Q: What does DFT (r2SCAN) give for LuSbO₄ (P2/c) (remark: doubtful)?
A: The hole effective mass (harmonic mean over directions) is 2.757 m_e.

Task: estimate the r²SCAN+rVV10 result for FrPtH (Cmcm).
Answer: computed band gap 0.67 eV

Task: estimate the SCAN+rVV10 result for HfSe₅ (Cmcm).
Answer: average volume per atom 25.8 Å³ per atom

Q: What does PBEsol+DMFT give for Pd₂NiSn₄ (R3̄m)?
A: The maximum long-time d-shell magnetic moment in the paramagnetic phase is 0.051 μB, the largest equal-time local magnetic moment of any d shell is 0.974 μB and the QP mass enhancement is 1.103.

Q: What does PET-OMat-S+D3(BJ) (machine-learned potential) give for SrZnAsI (R3̄m)?
A: The Voigt–Reuss–Hill shear modulus is 15.26 GPa, the Young's modulus E in the Hill approximation is 38.64 GPa, the c11 is 62.43 GPa, the c12 is 18.82 GPa, the c13 is 12.01 GPa and the c33 is 43.10 GPa.

Task: estimate the DFT (PBEsol) result for TiAuIn (F4̄3m) (+3% (001) biaxial strain, out-of-plane dimension fixed).
Answer: computed E_g (direct) 0.580 eV

Task: estimate the DFT (r2SCAN) result for Pb₂Si₂CGe₃ (Cm).
Answer: average volume per atom 22.8 Å³ per atom

Q: What does DFT (PBEsol) give for Ti₄CAs₂N (P3̄m1)?
A: The c33 is 322.6 GPa, the c44 is 164.6 GPa, the Poisson's ratio (Voigt–Reuss–Hill average) is 0.295, the longitudinal acoustic velocity (polycrystalline average) is 7.156 km s⁻¹, the polycrystalline transverse sound velocity is 3.857 km s⁻¹ and the Debye temperature Θ_D from the average sound velocity is 549.2 K.

Q: What does LAK give for GaAl₄N₂Sb₃ (I4̄m2)?
A: The D(E) averaged from about 0.2 eV below to about 0.2 eV above E_F is 0.342 states/eV per atom.

Task: estimate the DFT (PBEsol) result for In₄GaP₄As (I4̄m2) (at 1 gigapascals).
Answer: minimum optical phonon frequency ω_min at the Γ point (imaginary modes negative) 44.66 cm-1

Task: estimate the rVV10 result for AgGaSSe (R3m) (remark: without LO-TO splitting).
Answer: highest optical phonon frequency at Γ 303 cm-1

Task: estimate the hybrid DFT (HSE06) result for ScAg₂Al₃ (P6/mmm).
Answer: minimum optical phonon frequency ω_min at the Γ point (imaginary modes negative) -25.96 cm-1